First-principles data

Formula; Space group; Functional; Result
WRhPt₆ intermetallic; No. 139; r2SCAN; "nearest-neighbour Rh–Pt distance 2.70 Å; nearest-neighbour W–Pt distance 2.70 Å; minimum Pt–Pt interatomic distance 2.78 Å"
Ca2Pd3PtAs4; P-4m2; r2SCAN; "nearest-neighbour Pd–As distance 2.43 Å; nearest-neighbour Pt–As distance 2.55 Å; nearest-neighbour Ca–As distance 3.30 Å"
Mg₈RuAg₂ intermetallic; No. 12; r2SCAN; "nearest-neighbour Mg–Ru distance 2.68 Å; nearest-neighbour Mg–Ag distance 2.79 Å; minimum Mg–Mg interatomic distance 2.86 Å"
praseodymium iron silicide (PrFeSi); No. 129; r2SCAN; "nearest-neighbour Fe–Si distance 2.42 Å; nearest-neighbour Pr–Fe distance 3.06 Å"
lithium thallium iodide (LiTlI₄); No. 82; r2SCAN+rVV10; "nearest-neighbour Li–I distance 2.74 Å; nearest-neighbour Tl–I distance 2.81 Å"
Nb₂GeB; No. 194; r2SCAN; "nearest-neighbour Nb–B distance 2.27 Å; nearest-neighbour Nb–Ge distance 2.71 Å"
cesium plutonium fluoride (CsPu₂F₇); No. 65; r2SCAN+U; "nearest-neighbour Pu–F distance 2.29 Å; nearest-neighbour Cs–F distance 3.22 Å"
CuGa₂Se₃S; No. 1; r2SCAN; "nearest-neighbour Cu–S distance 2.26 Å; nearest-neighbour Ga–S distance 2.29 Å; nearest-neighbour Cu–Se distance 2.39 Å"